Calculated properties

Within r2SCAN meta-GGA, Zn6STeSe4 in C2/m is found to have an E<sub>form</sub> of -0.48 eV atom⁻¹. PdTe2O6F2 in P-3 was studied in r2SCAN+rVV10, where its E<sub>form</sub> equals -0.90 eV atom⁻¹. Within MS1, Cd<sub>2</sub>Al<sub>2</sub>SiGeO<sub>8</sub>F<sub>2</sub> in C2 is found to have an E<sub>form</sub> of -2.44 eV atom⁻¹. RbMgAuTe2 in I-4m2 was studied in HSE06 hybrid DFT, where its E<sub>form</sub> equals -0.86 eV atom⁻¹. IrNiGe<sub>2</sub>Si<sub>2</sub> in R-3m was studied in optB88-vdW (remark: doubtful: it includes the strain energy of another functional's geometry), where its E<sub>form</sub> equals -0.12 eV atom⁻¹. Within WC, Ni<sub>4</sub>TiSi<sub>3</sub> in Cmm2 (remark: doubtful: it includes the strain energy of another functional's geometry) is found to have an E<sub>form</sub> of -0.48 eV atom⁻¹. CaAlF<sub>5</sub> in Immm was studied in r2SCAN meta-GGA, where its E<sub>form</sub> equals -4.04 eV atom⁻¹. Rb<sub>2</sub>AuCuSe<sub>2</sub> in C2/m was studied in DFT-LDA, where its E<sub>form</sub> equals -0.63 eV atom⁻¹. SrLaRu<sub>2</sub>Ge<sub>2</sub> in P4mm was studied in MACE-MPA-0 (machine-learned potential), where its E<sub>form</sub> equals -0.59 eV atom⁻¹. Within PET-OMat-S (machine-learned potential), CsTaBr<sub>6</sub> in C2/m is found to have an E<sub>form</sub> of -1.36 eV atom⁻¹. Within r2SCAN meta-GGA, CaHgZnSi<sub>2</sub> in I-4m2 is found to have an E<sub>form</sub> of -0.19 eV atom⁻¹. MoVS2Se2 in P-6m2 was studied in rMS-RPBEl (remark: doubtful: it includes the strain energy of another functional's geometry), where its E<sub>form</sub> equals -0.68 eV atom⁻¹. Cu<sub>2</sub>In<sub>2</sub>S<sub>3</sub>Te in C2 was studied in MACE-MPA-0+D3(BJ) (machine-learned potential), where its E<sub>form</sub> equals -0.43 eV atom⁻¹. Ca<sub>3</sub>CuN<sub>2</sub>O in P4/mmm was studied in r2SCAN meta-GGA, where its E<sub>form</sub> equals -1.41 eV atom⁻¹. Hf<sub>6</sub>GeAs<sub>2</sub> in P3 was studied in PET-MAD-S 1.6 (machine-learned potential), where its E<sub>form</sub> equals -0.78 eV atom⁻¹. W2VSe4Te2 in P3m1 was studied in mBEEF (remark: doubtful: it includes the strain energy of another functional's geometry), where its E<sub>form</sub> equals -0.40 eV atom⁻¹. Within r2SCAN+rVV10, Y<sub>3</sub>Ni<sub>4</sub>Zn<sub>2</sub> in C2/m is found to have an E<sub>form</sub> of -0.30 eV atom⁻¹. Ni3Ag2PtCu9 in Cm was studied in r2SCAN meta-GGA (remark: doubtful), where its E<sub>form</sub> equals 0.11 eV atom⁻¹. Sn2GeZnO4 in Pm was studied in rVV10, where its E<sub>form</sub> equals -1.31 eV atom⁻¹. GdCoGe3 in I4mm was studied in r2SCAN meta-GGA, where its E<sub>form</sub> equals -0.48 eV atom⁻¹. Within PET-OMAD-S (machine-learned potential), PbZn<sub>3</sub>SSe<sub>3</sub> in P3m1 is found to have an E<sub>form</sub> of -0.55 eV atom⁻¹. Mo<sub>3</sub>Se<sub>2</sub>Te<sub>4</sub> in P3m1 was studied in PET-OMat-S (machine-learned potential) (remark: doubtful: it includes the strain energy of another functional's geometry), where its E<sub>form</sub> equals -0.38 eV atom⁻¹. Cs2HfClBr5 in I4mm was studied in WC, where its E<sub>form</sub> equals -1.87 eV atom⁻¹. SrCoPdO<sub>6</sub> in P312 was studied in N12, where its E<sub>form</sub> equals -0.94 eV atom⁻¹. Ag2HgSiSeTe3 in Cm was studied in MACE-MPA-0+D3(BJ) (machine-learned potential), where its E<sub>form</sub> equals -0.08 eV atom⁻¹. V<sub>2</sub>Pt<sub>3</sub>Zn in P4/mmm was studied in GGA-PBEsol, where its E<sub>form</sub> equals -0.59 eV atom⁻¹. Ag2CdBr2I2 in P1 was studied in r2SCAN-L, where its E<sub>form</sub> equals -0.67 eV atom⁻¹. La<sub>2</sub>SbSe in Fd-3m was studied in HSE06 hybrid DFT (remark: doubtful: it includes the strain energy of another functional's geometry), where its E<sub>form</sub> equals -1.87 eV atom⁻¹. Cd<sub>2</sub>HgZnS<sub>4</sub> in Pm was studied in MACE-MPA-0 (machine-learned potential), where its E<sub>form</sub> equals -0.54 eV atom⁻¹. Within HSE06 hybrid DFT, Zr2SiC in P63/mmc is found to have an E<sub>form</sub> of -0.89 eV atom⁻¹. NaInAsH in P6<sub>3</sub>mc was studied in r2SCAN meta-GGA, where its E<sub>form</sub> equals -0.38 eV atom⁻¹. Rb2ZnGeSe4 in P4/nbm was studied in WC (remark: doubtful: it includes the strain energy of another functional's geometry), where its E<sub>form</sub> equals -0.77 eV atom⁻¹.